DFT results

Mo3S3SeTe2 (space group Cm) was studied in r²SCAN+D3(BJ), where its directionally averaged hole effective mass (harmonic mean) equals 0.976 m₀.